| Crystal | Symmetry | Case | Functional | Remark | Substitutional energy [eV] |
|---|---|---|---|---|---|
| ZnCd5S5Te | P3m1, no. 156 | point defect Tl_Cd (site 3 of 5), substitution level 1/20 | PET-OMat-S+D3(BJ) (machine-learned potential) | - | 1.42 |
| ZnBeSi2P4 | I-4, no. 82 | point defect Cd_Zn, substitution level 1/5 | r2SCAN+rVV10 | doubtful: it includes the strain energy of another functional's geometry | 0.84 |
| AlGa6Sb7 | P1, no. 1 | point defect Si_Ga (site 5 of 6), substitution level 1/12 | LDA | doubtful: it includes the strain energy of another functional's geometry | 1.14 |
| Ag3FeC6N6 | P-31m, no. 162 | point defect P_C, substitution level 1/12 | optB88-vdW | doubtful: it includes the strain energy of another functional's geometry | -0.40 |
| Al3In5As2Sb6 | Pm, no. 6 | point defect Te_Sb (site 1 of 6), substitution level 1/12 | PET-OMat-S+D3(BJ) (machine-learned potential) | - | -0.29 |
| ZrP2O7 | Pnnm, no. 58 | point defect Si_P, substitution level 1/8 | MACE-MPA-0 (machine-learned potential) | - | -0.17 |
| NiCoTaSi3 | R3m, no. 160 | point defect In_Si (next to 3 Co and 1 Ni), substitution level 1/12 | r2SCAN+SOC | - | 2.23 |
| Cd4STe3 | Pmm2, no. 25 | point defect Bi_Te (site 2 of 2), substitution level 1/12 | LDA | doubtful: it includes the strain energy of another functional's geometry | 1.76 |
| W6Ti | R-3m, no. 166 | point defect Hf_Ti, substitution level 1/4 | r2SCAN | - | 0.60 |
| SbTe5 | P2/m | In substituting for Sb, 1 in 4 | r2SCAN | - | -0.71 |
| TaIrSi | Pnma | W substituting for Ta, 1 in 8 | MACE-MPA-0 (machine-learned potential) | - | 1.27 |
| BeP2 | C2/c | Te substituting for P (site 1 of 5), 1 in 16 | AM05 | doubtful: it includes the strain energy of another functional's geometry | 1.59 |
| NbTa2HfC4 | Pmm2, no. 25 | point defect Ti_Ta (site 2 of 2), substitution level 1/8 | PBEsol | - | -0.63 |
| V5W4 | P-3m1 | Nb substituting for W (next to 8 V), 1 in 16 | r2SCAN+SOC | doubtful: it includes the strain energy of another functional's geometry | 0.35 |
| ZrRh3Zn2 | P-3m1 | Nb substituting for Zr, 1 in 6 | r2SCAN+SOC | doubtful: it includes the strain energy of another functional's geometry | 0.79 |
| SrRh6As4 | P-6m2 | Ge substituting for As (9-fold site), 1 in 12 | PBEsol | - | -0.37 |
| orthorhombic perovskite ZrSrO3 | Pnma, no. 62 | point defect Bi_Zr, substitution level 1/8 | MACE-MPA-0 (machine-learned potential) | - | 7.28 |
| Sc4Te4Se | C2/m | I substituting for Te (5-fold site), 1 in 12 | LDA | doubtful: it includes the strain energy of another functional's geometry | 0.05 |
| orthorhombic WO3 | Pbcn, no. 60 | point defect Ru_W, substitution level 1/8 | LDA | doubtful: it includes the strain energy of another functional's geometry | 6.58 |
| Sn2GeSi3N8 | C2/m | Sb substituting for Si (6-fold site), 1 in 6 | SevenNet-0 (machine-learned potential) | - | 3.31 |
| Bi2Ag2O2SSe | P4mm, no. 99 | point defect Pb_Bi (site 2 of 2), substitution level 1/8 | optPBE-vdW | doubtful: it includes the strain energy of another functional's geometry | 0.27 |
| SnGe5SeTe5 | P1, no. 1 | point defect Bi_Ge (site 4 of 5), substitution level 1/10 | HSE06 | doubtful | 0.54 |
| X2 phase Y2SiO5 | - | point defect Sr_Y (6-fold site), substitution level 1/8 | MS0 | doubtful: it includes the strain energy of another functional's geometry | 4.21 |
| γ-Nb5Si3 | - | point defect Ge_Si, substitution level 1/12 | r2SCAN+SOC | doubtful: it includes the strain energy of another functional's geometry | 0.32 |